PBEsol on HSE06 geometries predicts that a vacancy of Ga next to interstitial H in zinc-blende GaAs (F-43m) (charge -1, spin 1/2, about Cs symmetry, nucleus: Ga with 4 As at 2.43 to 2.47 Å, 2.43 Å from the atom with the most spin, mean of 2 alike) (remark: probably depends on the cell's size) has a net unpaired spin inside the atomic Voronoi polyhedron of 0.007 electrons.
RPBE on r2SCAN geometries gives Co_{Zr} in ZrN (Fm-3m, no. 225) (remark: not checked against measurements) a dissolution energy of Co with elemental bulk Co and Zr as reference states of 3.76 eV.
a collision-limit estimate on r2SCAN-D4//PBE0-D3(BJ) predicts that the gas-phase reaction Zr(MeCp)H3 → Zr(MeCp)H2 + H (remark: not checked against measurements) has a log10 of an upper bound on the high-pressure rate constant in s⁻¹ at 200 °C of -15.9, a log10 of an upper bound on the high-pressure rate constant in s⁻¹ at 300 °C of -10.1 and a log10 of an upper bound on the high-pressure rate constant in s⁻¹ at 400 °C of -6.0.
PBEsol predicts that Pt5AgSi (P4/mmm, no. 123) (DFT-r2SCAN optimised crystal structure) has a resistivity–mean free path product for transport along a, constant-λ approximation of 8.15 ×10⁻¹⁶ Ω m², a product of bulk resistivity and electron mean free path for current along c, with constant mean free path of 8.30 ×10⁻¹⁶ Ω m² and a resistivity × mean free path (constant MFP, based on direction-averaged conductivity) of 8.20 ×10⁻¹⁶ Ω m².
r2SCAN gives F_{O} in ZnO (lowest formation energy configuration for each q) (remark: not checked against measurements) an algebraically smallest eigenvalue of P_ij, the elastic dipole tensor, in the +1 charge state with E_F at the valence-band edge (positive if the crystal expands) of 4.9 eV, an intermediate principal component of the defect elastic dipole in charge state +1, Fermi energy at the valence-band maximum, positive for a defect that expands the host of 6.1 eV and a largest principal value of the elastic dipole tensor in charge state +1 with the Fermi level at the VBM (positive for lattice expansion) of 6.1 eV.
PBE0-D3(BJ)//ωB97X-D3(BJ) gives the gas-phase dissociation MoCp2(OMe)2 → MoCp2(OMe) + OCH3 (remark: not checked against measurements) a bond dissociation energy at 0 K of 2.20 eV.
r2SCAN+rVV10 predicts that a substrate-free ZrO2 film 8 cation layers thick, cut parallel to the (100) plane of the tetragonal P42/nmc crystal (hkl in the 3.6 × 3.6 × 5.2 Å cell setting, 1 HF/37 Å² adsorbed on each face) (remark: not checked against measurements; sensitive to the arrangement of H; the k-mesh can miss a band edge) has an average ionization potential of the two surfaces of 7.60 eV, an electron affinity referenced to the mean vacuum level of the two surfaces of 3.05 eV and a calculated band-gap energy (counting any surface states) of 4.55 eV.
harmonic transition-state theory on RPBE//rev-vdW-DF2 predicts that the bond scission of adsorbed AlH(CH3)2I that gives AlH(CH3)I* and CH3* on the Al-terminated (110) surface of Al3Ti (remark: a bond is so stretched that an adsorbate may be little more than its pieces; only an estimate, as no saddle converged) has a 200 °C forward rate constant, log10(k/s⁻¹) of 10.4, a 300 °C forward rate constant, log10(k/s⁻¹) of 10.8 and a 400 °C forward rate constant, log10(k/s⁻¹) of 11.0.
r2SCAN+rVV10 on rescaled rev-vdW-DF2 geometries gives one Zn atom filling a single Ir vacancy 0.8 Å beneath the Si-terminated (011) facet of IrSi (indices refer to a cell with b < a < c) (remark: the same calculation in rev-vdW-DF2 missed its lab check on pure metals; reference state: a whole plane shifted sideways, so it may depend on the slab's size) a solute segregation energy (zero at the corresponding site 3.5 Å deep, negative where this site is more stable) of -0.34 eV.
RPBE on rescaled r2SCAN geometries gives a freestanding 0.66-nm-thick (111)-oriented thin film of Rh (Fm-3m, no. 225) (d = 3 ML, current parallel to [10-1], T = 300 K) (remark: not checked against measurements) a ballistic conductance per unit width for a Fermi level shift of -0.2 eV of 18.4 G₀/nm, a ballistic conductance per unit width for a Fermi level shift of -0.1 eV of 18.3 G₀/nm, a ballistic conductance per unit width for a Fermi level shift of +0.1 eV of 17.0 G₀/nm and a ballistic conductance per unit width for a Fermi level shift of +0.2 eV of 17.6 G₀/nm.
B2GP-PLYP-D3(BJ)//ωB97X-D3(BJ) predicts that gaseous Fe(OH)2 (name: dihydroxoiron) (remark: not checked against measurements; spin-contaminated) has a vertical EA of 0.65 eV, an adiabatic electron affinity of 0.81 eV and a vertical detachment energy of the anion of 0.94 eV.
r2SCAN + a Boltzmann size-effect model predicts that TiNi2Cu (Pmmn, no. 59) (top-surface normal (111), J ∥ [10-1], single crystal, p = 0, b > a setting) (remark: not checked against measurements; its bulk resistivity comes from a calculation that missed its lab check) has a film resistivity ρ at t = 5 nm, T = 295 K of 35.5 micro-ohm cm, a film resistivity ρ at t = 10 nm, T = 295 K of 27.7 micro-ohm cm and a film resistivity ρ at t = 20 nm, T = 295 K of 23.5 micro-ohm cm.
ωB97M-V//r2SCAN+rVV10 gives AlHMe2 adsorbed on amorphous SiO2 with 4.1 OH per nm² (coverage 0.69 per nm², reacted: split into AlC2H6 (on O) and H (on Si), 1 Al-H bond opened) (remark: the same calculation in r2SCAN+rVV10 missed its lab check; one small patch, and a learned potential made the glass; counts from the monomer, though the vapour can be largely dimers; the surface is metastable, as it has a lower form; other products may be lower) a reaction energy for chemisorption from the gas, with reaction at the surface (negative = exothermic) of -2.16 eV.
HSE06 on r2SCAN geometries gives an In atom (bonded to 6 O; to 5 O without the defect; 3.59 Å from the defect) at interstitial H (charge -1; as H on metal; nearest metals In at 1.8 Å, Zn at 2.0 Å, Ga at 2.9 Å, Ga at 3.0 Å and Ga at 3.2 Å) in am-InGaZnO4 (remark: such values missed their lab check, which had only other elements; a learned potential made the glass; usually not the lowest form at this charge; includes a lasting rearrangement of the glass) a ¹¹⁵In quadrupolar coupling constant C_Q of -302 MHz.
ωB97X-D3(BJ) predicts that the gas-phase protolysis Ir(EtCp)(cod) + CH3OH → Ir(CH3O)(cod) + EtCpH (EtCpH: 1-ethylcyclopentadiene, cod: 1,5-cyclooctadiene) has a ΔS_rxn at 298 K and 1 bar of 37.1 J/(mol K) and a ΔZPE of reaction of -3.6 kJ mol⁻¹.
ωB97M-V/SMD//B3LYP-D4 with no outer waters gives the uncharged aqueous species [As(H2PO4)(OH)2] (trigonal pyramidal, singlet, ligand bound by 1 phosphoryl O, protonated at phosphoryl O ×2; ligand, in any protonation state: phosphate) a highest occupied orbital eigenvalue ε_H of -10.769 eV, a LUMO energy (may be a diffuse state) of 0.953 eV, an implicit solvation energy of -156.5 kJ mol⁻¹ and a dipole magnitude of 14.48 D.
r2SCAN + Landauer transport gives the Σ27 (552)[1-10] symmetric tilt grain boundary in CsCl-type RhAl (remark: this method missed its lab check on pure metals' clean boundaries) a RA of 3.46 fΩ m², a mean electron reflection probability of 59.2 % and an area-normalized Landauer conductance of 0.1709 ×10¹⁵ S/m².
CCSD(T)//ωB97X-D3(BJ) predicts that gaseous SbMe (name: methylantimony) (remark: not checked against measurements) has a vertical ionization energy of 8.01 eV, an adiabatic ionization potential of 7.96 eV, a vertical EA of 0.92 eV, an adiabatic electron affinity of 1.00 eV and a vertical detachment energy of the anion of 0.96 eV.
r2SCAN + defect scattering theory gives C_{Si} in TiSi2 (Fddd, no. 70) (a shortest, b intermediate, c longest) (remark: not checked against measurements; another form has nearly the same energy) an isotropic average of the dilute-limit defect resistivity per at.% of 7.78 μΩ cm per at.%, a dρ_0,a/dc (c → 0) of 7.10 μΩ cm per at.%, a dρ_0,b/dc (c → 0) of 7.37 μΩ cm per at.% and a residual resistivity increase per at.% of defects along [001], dilute limit of 8.87 μΩ cm per at.%.
LDA on r2SCAN+rVV10 geometries gives a Pca2_1 Hf0.5Zr0.5O2 (011) slab in vacuum (8 cation layers) (polar axis c, Hf and Zr in alternate planes, with 1 × (O replaced by N on the positive face and O replaced by F on the negative face) per 37 Å² cell) (remark: not checked against measurements) a surface formation energy (mean of both faces, relative to the crystal and free HF and NH3 and H2O at 0 K) of 1.89 J/m2, an energy relative to the bulk monoclinic (P21/c) phase and free HF and NH3 and H2O at 0 K of 596.2 meV per cation, a polymorph energy of the bulk from which the slab was cut, measured from the monoclinic (P21/c) bulk of 43.3 meV per cation and an E_vac(P+ face) − E_vac(P− face) of -0.18 eV.
optB88-vdW//rev-vdW-DF2 predicts that H-covered HfN(100) surface with Hf/N termination (atomic H adlayer) (surface cell area 1.03 nm²) (remark: not checked against measurements; lies above a mixture of thinner and denser layers in rev-vdW-DF2; the program warned about an electronic state) has a mean reaction energy per adsorbate for forming the adlayer from H2(g), at 7.8 nm⁻² of -0.27 eV.
HSE06 gives P on Al's site in wurtzite AlN (P63mc) (charge -1, spin 1/2, about Cs symmetry, nucleus: Al with 4 N at 1.82 to 1.91 Å, 3.5 Å from the atom with the most spin, mean of 2 alike) (remark: this charge is never the stable one) a ²⁷Al quadrupolar coupling constant of -6.67 MHz, an asymmetry parameter of the electric-field-gradient (EFG) tensor of 0.19, a net unpaired spin inside the atomic Voronoi polyhedron of 0.002 electrons, a net s-electron spin within the atom's projector augmented-wave sphere of -0.001 electrons and a N_d↑ − N_d↓ in the atom's PAW sphere of 0.001 electrons.
r2SCAN+rVV10 predicts that GaN (wurtzite), Sc content 8.33% of cation sites ((0001) film under 0% biaxial strain, one quasirandom Ga44Sc4N48 supercell, lowest of the unconstrained polarization-reversal paths found, 48 f.u. reversed) has a volume per cation site (TS) of 23.54 Å3, a ratio of lattice constants c/a at the transition state of 1.651 and a calculated band-gap energy (at the transition state) of 2.38 eV.
transition-state theory on rev-vdW-DF2//r2SCAN+rVV10 gives HfI4 adsorbed on a full inhibitor layer of butylphosphonic acid (bound by BuPO3H2 → PC4H10O3* + ½ H2; 5.4 per nm²) on bare W(110) (1.48 nm² cell, gas at 10 Pa) (remark: not checked against measurements; with estimated vibrations) a log10 θ_eq of the intact molecule at 250 °C, neglecting reactions of -9.5.
transition-state theory on optB88-vdW//r2SCAN+rVV10 (no better than guessing on published processes) gives the initial uptake of HfCl4 after the inhibitor acetylacetone (enol) (100 Pa; a layer with a one-molecule gap in each cell wherever it stays) on clean platinum (111) versus OH-terminated amorphous SiO2 (4.1 OH/nm²) (10 Pa precursor partial pressure) (remark: r2SCAN+rVV10 missed its lab check on sticking probabilities; first steps on ideal surfaces, not a film's selectivity; one patch of a glass that a learned potential made; the slab has a lower form; this approach missed its lab check on selectivity; uptake on Pt(111) may be too high) a log10[uptake rate on Pt(111) / uptake rate on SiO2] at 150 °C of 0.0.
r2SCAN on HSE06 geometries predicts that Sc_{Hf} in m-HfO2 (charge 0, spin 1/2, about C1 symmetry, nucleus: O with 3 Hf at 2.04 to 2.19 Å, 2.7 Å from the atom with the most spin) (remark: a lower, rearranged state exists) has a net unpaired spin inside the atomic Voronoi polyhedron of 0.072 electrons.
PBEsol predicts that 1L-NbOBr2 in the NbOI2-type phase (under +4% biaxial strain, relaxed from a polar initial structure) (remark: not checked against measurements) has a lattice constant along the metal-oxygen chain axis of 4.018 Å, a lattice constant along the halogen-bridged axis of 7.244 Å, a thickness d (outermost atomic plane to outermost atomic plane) of 4.08 Å, a metal dimerization (long minus short metal-metal distance across the halogen bridges) of 1.044 Å, an in-plane 2D electric polarization of 215 pC/m and an effective charge per metal atom averaged over the polar displacement of 8.7 e.
optB88-vdW//rev-vdW-DF2 gives the CH3CH* + O* → CH3C* + OH* step on the (10-11) surface of Ru (remark: not checked against measurements) a reaction energy E_rxn, non-interacting separate adsorbates of -0.33 eV.
r2SCAN+rVV10//rev-vdW-DF2 gives CH3CHC(ads) → CH2CHC(ads) + H(ads) on Si-terminated NiSi2(111) (remark: the same calculation in rev-vdW-DF2 missed its lab check) a barrier height from the adsorbed reactant to the transition state of 1.13 eV.
RPBE on rescaled PBEsol geometries predicts that the step along [010] on the (100) surface of Cu (Fm-3m) (unreconstructed, one layer high, from the vicinal (401) surface with terraces 7.1 Å wide) (remark: such dipoles came out smaller than the few measured ones) has a step dipole moment per repeat unit (positive when it reduces the work function) of 0.092 D.
r2SCAN predicts that a Ti atom (bonded to 1 O at 1.83 Å and 5 N at 2.12 to 2.33 Å; in the electrode's outer plane) in a stack of amorphous ZrO2 between TiN(001) electrodes with 5.2 more O per nm² (remark: one small model of the interface) has a Ti Bader charge (ground state) of 2.07 e.
a mean-field microkinetic model on optB88-vdW//rev-vdW-DF2 (worse than guessing on published processes) gives thermal ALD of CuAl2 on Al-terminated θ-CuAl2(001) from Cu(dmap)2, then Al(CH3)3 (doses: 10 Pa for 2 s then 100 Pa for 10 s, with 5 s purges, dmap: 1-dimethylamino-2-propoxide) (remark: this model missed its lab check; the precursor already loosens a ligand as it lands; the model has no sink for the precursor's carbon, so any that stays limits growth; saturation is unsure, as dense layers rebuild the surface; no growth of CuAl2, with solid C favoured; that may be false, as this functional puts deposition too far uphill; the co-reactant alone keeps depositing its own metal) a net Al atom uptake per ALD cycle at 400 °C of 0.00 atoms/nm² and a net Cu atom uptake per ALD cycle at 400 °C of 0.00 atoms/nm².